According to DFT (r2SCAN), LaMgB12 (space group P4/mmm) has a per-atom electron population of the occupied La(5d) states of 1.7, a mean energy of the filled lanthanum 5d states measured from the Fermi level of -4.71 eV, a per-atom electron population of the occupied La(4f) states of 0.2, a mean energy of the filled lanthanum 4f states measured from the Fermi level of -3.22 eV, a per-atom electron population of the occupied B(2p) states of 2.5 and a mean energy of the filled boron 2p states measured from the Fermi level of -5.75 eV. According to r2SCAN+rVV10, BrCl$_{6}$KTc (space group #5) has a per-atom electron population of the occupied K(3p) states of 6.0, a normalized first moment of the occupied K 3p projected density of states about the VBM of -12.24 eV, a per-atom electron population of the occupied Tc(4d) states of 5.1, a normalized first moment of the occupied Tc 4d projected density of states about the VBM of -2.84 eV, a per-atom electron population of the occupied Br(4p) states of 4.9 and a normalized first moment of the occupied Br 4p projected density of states about the VBM of -1.96 eV. According to DFT (r2SCAN), Mg4MnB10 (space group P6/mmm) has a per-atom electron population of the occupied Mn(3d) states of 5.5, a mean energy of the filled manganese 3d states measured from the Fermi level of -3.11 eV, a per-atom electron population of the occupied B(2p) states of 2.8 and a mean energy of the filled boron 2p states measured from the Fermi level of -4.24 eV. At the r2SCAN+rVV10 level, BaGaSbF (space group P4/nmm) shows a per-atom electron population of the occupied Ba(5p) states of 6.0, a mean energy of the filled barium 5p states measured from the Fermi level of -14.49 eV, a per-atom electron population of the occupied Ga(4s) states of 1.4, a mean energy of the filled gallium 4s states measured from the Fermi level of -6.14 eV, a per-atom electron population of the occupied Ga(4p) states of 1.9 and a mean energy of the filled gallium 4p states measured from the Fermi level of -4.56 eV. According to r2SCAN+U, As$_{2}$CaCrO$_{7}$ (space group #14) has a per-atom electron population of the occupied Cr(3d) states of 4.3, a normalized first moment of the occupied Cr 3d projected density of states about the VBM of -1.46 eV, a per-atom electron population of the occupied As(4s) states of 0.5, a normalized first moment of the occupied As 4s projected density of states about the VBM of -11.07 eV, a per-atom electron population of the occupied As(4p) states of 1.1 and a normalized first moment of the occupied As 4p projected density of states about the VBM of -7.16 eV. At the DFT (r2SCAN) level, Ba$_{4}$O$_{10}$Pd$_{2}$Pt (space group #14) shows a per-atom electron population of the occupied Ba(5p) states of 5.9, a normalized first moment of the occupied Ba 5p projected density of states about the VBM of -11.18 eV, a per-atom electron population of the occupied Pd(4d) states of 7.9, a normalized first moment of the occupied Pd 4d projected density of states about the VBM of -3.76 eV, a per-atom electron population of the occupied Pt(5d) states of 7.7 and a normalized first moment of the occupied Pt 5d projected density of states about the VBM of -3.87 eV. At the DFT (r2SCAN) level, Ti2Rh2In (space group P4/mbm) shows a per-atom electron population of the occupied Ti(3d) states of 2.8, a mean energy of the filled titanium 3d states measured from the Fermi level of -2.13 eV, a per-atom electron population of the occupied Rh(4d) states of 8.3, a mean energy of the filled rhodium 4d states measured from the Fermi level of -2.98 eV, a per-atom electron population of the occupied In(5s) states of 1.1 and a mean energy of the filled indium 5s states measured from the Fermi level of -6.27 eV. According to DFT (r2SCAN), Ga$_{5}$SnTi$_{4}$ (space group #83) has a per-atom electron population of the occupied Sn(5s) states of 1.2, a mean energy of the filled tin 5s states measured from the Fermi level of -8.36 eV, a per-atom electron population of the occupied Sn(5p) states of 2.9 and a mean energy of the filled tin 5p states measured from the Fermi level of -3.78 eV. At the DFT (r2SCAN) level, Au$_{3}$Ca (space group #59) shows a per-atom electron population of the occupied Au(5d) states of 9.8 and a mean energy of the filled gold 5d states measured from the Fermi level of -4.41 eV. At the DFT (r2SCAN) level, La$_{8}$PtRh$_{2}$Ru (space group #10) shows a per-atom electron population of the occupied Rh(4d) states of 8.3, a mean energy of the filled rhodium 4d states measured from the Fermi level of -2.93 eV, a per-atom electron population of the occupied Pt(5d) states of 8.8 and a mean energy of the filled platinum 5d states measured from the Fermi level of -4.04 eV. At the r2SCAN+U level, rutile F$_{2}$Ni (space group #136) shows a per-atom electron population of the occupied Ni(3d) states of 8.1, a normalized first moment of the occupied Ni 3d projected density of states about the VBM of -1.72 eV, a per-atom electron population of the occupied F(2p) states of 5.7 and a normalized first moment of the occupied F 2p projected density of states about the VBM of -3.37 eV. According to DFT (r2SCAN), GaMnZn$_{2}$ (space group #139) has a per-atom electron population of the occupied Ga(4p) states of 3.1 and a mean energy of the filled gallium 4p states measured from the Fermi level of -3.86 eV.